Simulation summary

* SiO adsorbate on IrSi(011) with Si termination, indexed with axes b < a < c: RPBE//rev-vdW-DF2 (remark: the same calculation in rev-vdW-DF2 missed its lab check) adsorption energy ΔE$_{ads}$ (exothermic negative) -2.66 eV, E$_{form}$ (ref. H$_{2}$O(g), SiH$_{4}$(g), H$_{2}$(g)) -1.30 eV
* MeOH adsorbed on fluorinated monoclinic HfO2(-111), with 18.3 F per nm², undissociated, 0.76 molecules/nm²: RPA@PBEsol//r²SCAN+rVV10 (remark: not checked against measurements; the surface is metastable, as it has a lower form; a bond of the surface opens) adsorbate binding energy E$_{b}$ (more negative = stronger binding) -1.26 eV